Formula; Symmetry; System; Method; Remark; Result
Ba₂IrCu; R3m; neutral copper-on-iridium antisite, simulation box of 28 atoms; r²SCAN+rVV10; -; DOS near EF (about ±0.4 eV) 0.641 states/eV per atom
Cu₂HgGeSe₂Te₂; C2; arsenic-on-tellurium substitution, site fraction 1/8; BEEF-vdW; -; DOS near EF (about ±0.4 eV) 0.305 states/eV per atom
YPt₆Ga; P4/mmm; lithium-on-gallium substitution, site fraction 1/4; HSE06; -; DOS near EF (about ±0.4 eV) 0.538 states/eV per atom
Ag₁₁CuSn₃Sb; Pmm2; neutral native silver interstitial, simulation box of 32 atoms; GGA-PBEsol; -; DOS near EF (about ±0.4 eV) 0.252 states/eV per atom
Hf6PtAl2; P-62m; -; HSE06; -; DOS near EF (about ±0.4 eV) 0.590 states/eV per atom
Ti₃Zn₂O; P4₁32; -; HSE06; -; "DOS near EF (about ±0.4 eV) 0.649 states/eV per atom; Voigt–Reuss–Hill shear modulus 93.52 GPa; modulus of elasticity (Hill average) 233.4 GPa; single-crystal elastic constant C11 285.2 GPa; single-crystal elastic constant C12 88.91 GPa; single-crystal elastic constant C44 90.57 GPa"
Ni₂As; Fm3̄m; platinum-on-nickel substitution, site fraction 1/16; mBEEF; -; DOS near EF (about ±0.4 eV) 0.789 states/eV per atom
Sc₂SbTe; P4/mmm; sulfur-on-tellurium substitution, site fraction 1/8; r²SCAN; doubtful; DOS near EF (about ±0.4 eV) 0.464 states/eV per atom
Y₄O; Pm3̄m; fluorine-on-oxygen substitution, site fraction 1/8; LDA; -; DOS near EF (about ±0.4 eV) 1.176 states/eV per atom
tetragonal Pt₃Al; P4/mbm; -; r²SCAN+SOC; -; DOS near EF (about ±0.4 eV) 0.517 states/eV per atom
IrMoO₅; Amm2; vanadium-on-molybdenum substitution, site fraction 1/4; r²SCAN+rVV10+SOC; doubtful: the average over energy may be far from the value at the Fermi level itself, and can even change the other way; DOS near EF (about ±0.4 eV) 0.264 states/eV per atom
ScMnAsO; P4/nmm; neutral native scandium interstitial, simulation box of 32 atoms; r²SCAN; -; "DOS near EF (about ±0.4 eV) 0.458 states/eV per atom; degree of spin polarisation around EF 2.33 %; largest single-site spin moment (m_max) 3.557 Bohr magnetons"
CsSnSb; C2/m; neutral cesium monovacancy, simulation box of 36 atoms; HSE06; -; DOS near EF (about ±0.4 eV) 0.168 states/eV per atom
Ba₂LaTi₂O₇; I4/mmm; -; HSE06; -; DOS near EF (about ±0.4 eV) 0.224 states/eV per atom
Mg4IrRh3; R-3m; -; LDA; -; DOS near EF (about ±0.4 eV) 0.819 states/eV per atom
Sc₆Sb₂As₃Te; C2/m; neutral native scandium interstitial, simulation box of 36 atoms; HSE12s; -; DOS near EF (about ±0.4 eV) 0.342 states/eV per atom
Mo5RuIrAl; Pmm2; neutral Ir vacancy, 32-atom cell; GGA-PBEsol; -; DOS near EF (about ±0.4 eV) 0.746 states/eV per atom
CuRh₂Sn₂; Pmma; -; HISS; -; DOS near EF (about ±0.4 eV) 0.345 states/eV per atom
TaIr; Pmma; germanium-on-iridium substitution (site 1 of 2), site fraction 1/12; r²SCAN; -; DOS near EF (about ±0.4 eV) 0.690 states/eV per atom
CaCuSb; P6₃/mmc; neutral antimony monovacancy, simulation box of 24 atoms; MVS; -; DOS near EF (about ±0.4 eV) 0.174 states/eV per atom
NiGa₅; I4/mcm; gold-on-nickel substitution, site fraction 1/4; r²SCAN+rVV10; doubtful; DOS near EF (about ±0.4 eV) 0.206 states/eV per atom
1T-SiTe₂; P3̄m1; sodium-on-silicon substitution, site fraction 1/9; OFR2; -; DOS near EF (about ±0.4 eV) 0.479 states/eV per atom
Li₂CaZrAs₄; P4mm; magnesium-on-lithium substitution, x_Mg = 25%; GGA-PBEsol; -; DOS near EF (about ±0.4 eV) 0.257 states/eV per atom
Hf₅Si₃; P6₃/mcm; magnesium-on-hafnium substitution (15-fold site), site fraction 1/20; r²SCAN; -; DOS near EF (about ±0.4 eV) 0.444 states/eV per atom
Ta₃Nb₂TiC₆; P1̄; -; r²SCAN; -; DOS near EF (about ±0.4 eV) 0.325 states/eV per atom
CsCl-type RuSi; Pm-3m; Sb substituting for Ru, 1 in 16; GGA-PBEsol; -; DOS near EF (about ±0.4 eV) 0.301 states/eV per atom
Ca₂Ni₄AlSi₃; C222; germanium-on-silicon substitution (4-fold site), site fraction 1/9; GGA-PBEsol; -; DOS near EF (about ±0.4 eV) 0.620 states/eV per atom
BaCu₂InS₄; I4̄2m; gallium-on-indium substitution, site fraction 1/4; BEEF-vdW; -; DOS near EF (about ±0.4 eV) 0.369 states/eV per atom
Y₃AgGa₁₂; P4/mmm; neutral gallium monovacancy (site 1 of 5), simulation box of 32 atoms; GGA-PBEsol; -; DOS near EF (about ±0.4 eV) 0.367 states/eV per atom
RbCuF3; Cmmm; Sr substituting for Rb, 1 in 6; r²SCAN+SOC; -; DOS near EF (about ±0.4 eV) 0.376 states/eV per atom
gamma-Nb₄N₃; I4/mmm; magnesium-on-niobium substitution (5-fold site), x_Mg = 5%; r²SCAN; -; DOS near EF (about ±0.4 eV) 0.386 states/eV per atom
purple plague (AuAl2); Fm-3m; Nb substituting for Au, 1 in 8; optB88-vdW; -; DOS near EF (about ±0.4 eV) 0.307 states/eV per atom